Computed values

CuAl2 in I4/mcm, Ar migration by the interstitial mechanism, at the highest saddle for diffusion along [001], Ar next to 8 Al, host Al displaced off the lattice sites by r2SCAN → d_min(Ar-Al) 2.38 angstrom, off-center displacement of Ar from the vacancy at the nearest ideal Al site 1.36 angstrom, jump length of Ar 1.19 angstrom